{"compound": "alpha-GaN", "system": "Li_{Ga}–Fe_{Ga} complex, charge -2, spin 5/2, about Cs symmetry, nucleus: Ga with 4 N at 1.93 to 1.96 Å, 3.18 Å from the atom with the most spin, mean of 2 alike", "method": "PBEsol on HSE06 geometries", "remark": "the isotropic part lacks core polarization", "⁶⁹Ga isotropic hyperfine coupling [MHz]": 10.3, "Ga-69 dipolar hyperfine constant A_dip (A∥ = A_iso + 2A_dip) [MHz]": 0.94}
{"compound": "monoclinic Ga2O3", "system": "Be_{Ga}, charge +1, spin 1, on the Ga site with 4 O at a mean 1.84 Å, about C1 symmetry, nucleus: Ga with 4 O at 1.83 to 1.87 Å, 5.13 Å from the atom with the most spin", "method": "r2SCAN on HSE06 geometries", "remark": "a lower, rearranged state exists; the isotropic part lacks core polarization; in a test radical the isotropic part was over 25% off the all-electron value", "⁶⁹Ga isotropic hyperfine coupling [MHz]": -15.9, "Ga-69 dipolar hyperfine constant A_dip (A∥ = A_iso + 2A_dip) [MHz]": 0.42}
{"compound": "zinc-blende GaP", "space_group": "F-43m, cubic", "system": "Cu_{Ga}, charge 0, spin 1, about C3v symmetry, nucleus: Ga with 4 P at 2.36 to 2.38 Å, 3.81 Å from the atom with the most spin, mean of 6 alike", "method": "PBEsol on HSE06 geometries", "remark": "sensitive to the k-mesh; the isotropic part lacks core polarization", "⁶⁹Ga isotropic hyperfine coupling [MHz]": -2.27, "Ga-69 dipolar hyperfine constant A_dip (A∥ = A_iso + 2A_dip) [MHz]": 2.50}
{"compound": "zinc-blende GaAs", "system": "H_{i}–B_{Ga} complex, charge 0, spin 1/2, about C3v symmetry, nucleus: Ga with 4 As at 2.43 to 2.45 Å, 2.43 Å from the atom with the most spin, mean of 3 alike", "method": "PBEsol on HSE06 geometries", "remark": "the isotropic part lacks core polarization", "⁶⁹Ga isotropic hyperfine coupling [MHz]": -37.1, "Ga-69 dipolar hyperfine constant A_dip (A∥ = A_iso + 2A_dip) [MHz]": -0.34}